First-principles data

AlRu2Mo (space group Fm-3m, #225) | AM05 (remark: without LO-TO splitting) | top zone-centre optical mode: 328 cm-1